Simulation summary

rVV10 gives SiH3F2NOS (P-1) (under 0.5 GPa pressure) an electron effective mass of 1.11 m_e.
MS2 predicts that TlSbF6 (thallium hexafluoroantimonate) (R-3) has an electron effective mass of 0.89 m_e.
DFT-PBEsol gives Sr3CaO12 (C2) (+3.6% shear strain between [010] and [001]) an electron effective mass of 1.38 m_e.
DFT (r2SCAN) gives AlBNP (C2/m) (with the lattice vectors of GaBNP) an electron effective mass of 0.47 m_e.
r²SCAN+D3(BJ) predicts that C2H18CdN2O12S2 (P-1) (+1.6% biaxial strain in the (001) plane) has an electron effective mass of 0.83 m_e.
DFT (r2SCAN) gives LuOF (R-3m) (remark: doubtful) an electron effective mass of 1.38 m_e.
DFT (LDA) predicts that alpha-CF4 (C2/c) (at 4 GPa) has an electron effective mass of 1.67 m_e.
LAK gives SnC (tin carbide) (R3m) an electron effective mass of 0.12 m_e.